Task: estimate the r2SCAN meta-GGA result for Ag2MgSnSe4 in I-42m.
Answer: net magnetic moment μ 0.0 Bohr magnetons per atom

Q: What does r2SCAN meta-GGA give for Ag16Mg8Ge7O28(CO4) in I-4?
A: The net magnetic moment μ is 0.0 Bohr magnetons per atom.

Task: estimate the r²SCAN+rVV10 result for Hf4BN2 in Cmcm.
Answer: net magnetic moment μ 0.0 Bohr magnetons per atom

Q: What does r2SCAN meta-GGA give for InAl3Te4 in P63mc?
A: The net magnetic moment μ is 0.0 Bohr magnetons per atom.

Q: What does HSE06 hybrid DFT give for rhombohedral SrGa2O(BO3)2 in R-3c, rhombohedral?
A: The net magnetic moment μ is 0.0 Bohr magnetons per atom.

Q: What does r2SCAN meta-GGA give for orthorhombic Mg2HgSe3 in Cmc21, orthorhombic?
A: The net magnetic moment μ is 0.0 Bohr magnetons per atom.

Task: estimate the r2SCAN meta-GGA result for orthorhombic Sc3Mn2Ga6 in Pnma, orthorhombic (remark: the magnetic order is undecided).
Answer: net magnetic moment μ 0.0 Bohr magnetons per atom

Task: estimate the r²SCAN+rVV10 result for orthorhombic SrAuGa in Imm2, orthorhombic.
Answer: net magnetic moment μ 0.0 Bohr magnetons per atom

Q: What does r²SCAN+rVV10 give for L-SbOF in Pnma?
A: The net magnetic moment μ is 0.0 Bohr magnetons per atom.

Q: What does GGA-PBEsol give for sulvanite-type copper vanadium selenide?
A: The net magnetic moment μ is 0.0 Bohr magnetons per atom.

Q: What does r2SCAN meta-GGA give for tetragonal CaRuBi in P4/nmm, tetragonal?
A: The net magnetic moment μ is 0.0 Bohr magnetons per atom.

Q: What does r2SCAN meta-GGA give for tetragonal Rh5Pt4 in I4/mmm, tetragonal?
A: The net magnetic moment μ is 0.0 Bohr magnetons per atom.

Task: estimate the r2SCAN meta-GGA result for hexagonal Zr5Sb3As in P63/mcm, hexagonal.
Answer: net magnetic moment μ 0.0 Bohr magnetons per atom

Q: What does r2SCAN meta-GGA give for monoclinic SrAuO2 in C2/m, monoclinic?
A: The net magnetic moment μ is 0.0 Bohr magnetons per atom.

Q: What does r²SCAN+rVV10 give for rhombohedral CoSb16Si15Te48 in R3, rhombohedral (remark: the magnetic order is undecided)?
A: The net magnetic moment μ is 0.0 Bohr magnetons per atom.

Task: estimate the r2SCAN meta-GGA result for orthorhombic Mg2TiIr3 in Cmmm, orthorhombic.
Answer: net magnetic moment μ 0.0 Bohr magnetons per atom

Q: What does r2SCAN meta-GGA give for Li2PtAl in F-43m?
A: The net magnetic moment μ is 0.0 Bohr magnetons per atom.

Q: What does r2SCAN meta-GGA give for SmBiO4 in C2/c (remark: 4f moments left out)?
A: The net magnetic moment μ is 0.0 Bohr magnetons per atom.

Task: estimate the r2SCAN meta-GGA result for SrAg9Zn2 in I41/amd.
Answer: net magnetic moment μ 0.0 Bohr magnetons per atom

Task: estimate the r²SCAN+rVV10 result for Gd2Rh2Pb in Immm (remark: the magnetic order is undecided).
Answer: net magnetic moment μ 2.8 Bohr magnetons per atom

Task: estimate the r²SCAN+rVV10 result for BaPd2Al3 in P6/mmm.
Answer: net magnetic moment μ 0.0 Bohr magnetons per atom

Q: What does r2SCAN meta-GGA give for hexagonal SrPd6Sb4 in P-6m2, hexagonal?
A: The net magnetic moment μ is 0.0 Bohr magnetons per atom.

Task: estimate the r2SCAN meta-GGA result for Ag2ZnGeTe4 in I-42m.
Answer: net magnetic moment μ 0.0 Bohr magnetons per atom

Q: What does r2SCAN meta-GGA give for hexagonal U2Ir3Ga in P63/mmc, hexagonal?
A: The net magnetic moment μ is 0.6 Bohr magnetons per atom.